First-principles data

| Compound | Space group | Theory | High-frequency dielectric constant ε∞ used in the AMSET calculation |
|---|---|---|---|
| In₂AgPSe₂ | I-4m2, tetragonal | perturbation theory (r2SCAN) | 9.1 |
| Sr₂SbBr | R-3m, rhombohedral | perturbation theory (r2SCAN) | 5.7 |